Simulation summary

r²SCAN predicts that Ta2IrCo2 (P4/mbm, no. 127) has an a-axis lattice constant of 6.784 Å, a cell parameter along the c axis of 3.008 Å, a volumetric mass density of 16.12 g cm⁻³, an average distance from each atom to its closest neighbor of 2.466 Å and a Ta–neighbour distance averaged over the 6 closest atoms of 2.518 Å.
r²SCAN predicts that the (100) surface plane of NaCuZrTe3 (Pnma, no. 62) (thickness t = 14.7 Å) has an average distance from each atom to its closest neighbor of 2.797 Å, a film thickness measured between the outermost atomic centers of 12.65 Å and a separation of the closest pair of atoms of 2.601 Å.
optB88-vdW gives In3Ga5Se6S2 (Pm, no. 6) a computed maximum bandgap in the neighbourhood of the Fermi energy of 0.651 eV and a computed HOMO-LUMO gap of 0.651 eV.
r2SCAN-L gives WPt2 (Immm) a near-Fermi-level density of states (DOS, window half-width ≈ 0.4 eV) of 0.522 states/eV per atom.
HSE gives the (100) surface of Li3UO4 (I4/mmm) (4.4 Å film) a maximum site-projected spin moment of 1.083 μB.
PET-OMAD-S (machine-learned potential) predicts that Ge substituting for Al in CaGa3Al (I4mm) (1 in 9) has a ΔE_sub of 0.0 eV.
GAM gives a Fe dopant on a Ge site in Zr3GeO8 (I-42m, no. 121) (site fraction 1/4) (remark: doubtful: it includes the strain energy of another functional's geometry) a ΔE_sub of 2.9 eV.
GGA-PBEsol gives the (100) surface plane of TiCo8 (I4/mmm, no. 139) (thickness t = 11.2 Å) a near-Fermi-level density of states (DOS, window half-width ≈ 0.2 eV) of 1.216 states/eV per atom, a spin polarization near E_F of -61.88 % and a maximum site-projected spin moment of 1.817 μB.